In the lab, unstrained GaN (zincblende, F-43m) shows an electron mass of 0.15 m_e. With rev-vdW-DF2, we obtain for cubic GaN (under biaxial strain of +3% in the (110) plane, other dimensions fixed) a mean electron mass of 0.10 electron masses.